DFT results

Zr4Rh4SbAs3 (No. 215), -2.25% uniaxial strain along [001] by PBEsol -> hole mass (harmonic mean over directions) 0.373 m_e, energy relative to the unstrained cell 4.661 meV/atom, uniaxial stress, positive in tension -3.508 GPa
Pb2I3Br (No. 164), on the lattice of Ba2I3Br by LDA (remark: doubtful) -> hole mass (harmonic mean over directions) 0.925 m_e
SrNb2O6 (P-31m), at 7.5 GPa by GLLB-SC -> hole mass (harmonic mean over directions) 1.261 m_e
KAuCdS2 (P2/c), +0.5% uniaxial strain along [100] by PBEsol -> hole mass (harmonic mean over directions) 0.891 m_e, energy relative to the unstrained cell 0.023 meV/atom, uniaxial stress, positive in tension 0.115 GPa
alpha-CdP2, +2% biaxial strain in the (100) plane, other dimensions held by r2SCAN -> hole mass (harmonic mean over directions) 0.588 m_e, energy relative to the unstrained cell 7.061 meV/atom, mean in-plane stress, positive in tension 2.524 GPa
CaZnO2 (No. 59) by mBJ (remark: doubtful) -> hole mass (harmonic mean over directions) 1.006 m_e
In2Al3AsP4 (No. 160) by PBEsol -> hole mass (harmonic mean over directions) 0.254 m_e
In2SeS, sheet by GLLB-SC -> hole mass (harmonic mean over directions) 4.037 m_e
CS2 (No. 167) by r2SCAN+rVV10 -> hole mass (harmonic mean over directions) 2.422 m_e
anticotunnite Li2O, -0.75% uniaxial strain along [001] by HSE06 (remark: doubtful) -> hole mass (harmonic mean over directions) 1.443 m_e
C12H8N2O4 (P-1), at 2 GPa by rVV10 (remark: doubtful) -> hole mass (harmonic mean over directions) 4.593 m_e
In2Si2O7 (P21/m), +1.5% uniaxial strain along [100], other dimensions held by PBEsol (remark: doubtful) -> hole mass (harmonic mean over directions) 3.631 m_e
Rb2Pb2PAs (P3m1) by r2SCAN -> hole mass (harmonic mean over directions) 0.458 m_e, shear modulus (Hill average) 14.49 GPa, Young's modulus (Hill average) 36.28 GPa, elastic constant C11 47.36 GPa, elastic constant C12 16.51 GPa
Ruddlesden-Popper Ba2ZrO4, +3% shear strain between [001] and [100] by GLLB-SC (remark: doubtful) -> hole mass (harmonic mean over directions) 1.768 m_e
C6H14N8NiO2 (P21/c), at 4 GPa by rVV10 (remark: doubtful) -> hole mass (harmonic mean over directions) 4.112 m_e
AgAlSnSe4 (No. 82) by r2SCAN (remark: doubtful) -> hole mass (harmonic mean over directions) 0.390 m_e
Ag2VPO6 (No. 12) by MS2 -> hole mass (harmonic mean over directions) 3.412 m_e
C10H10Br2CdN6O2 (No. 2) by LDA (remark: doubtful) -> hole mass (harmonic mean over directions) 1.183 m_e
Li2AgF3 (No. 164), at 4.5 GPa by PBEsol (remark: doubtful) -> hole mass (harmonic mean over directions) 2.425 m_e
Ca2AlNbO6 (Fm-3m) by rSCAN -> hole mass (harmonic mean over directions) 1.167 m_e
C10H8N2 (No. 14), at 4.5 GPa by LDA -> hole mass (harmonic mean over directions) 2.318 m_e
titanite-type CaSi2O5 (No. 15) by r2SCAN (remark: doubtful) -> hole mass (harmonic mean over directions) 2.439 m_e
RbKSe5 (No. 8) by r2SCAN -> hole mass (harmonic mean over directions) 0.504 m_e
Cs2TiCl2Br4 (No. 139) by r2SCAN (remark: doubtful) -> hole mass (harmonic mean over directions) 1.236 m_e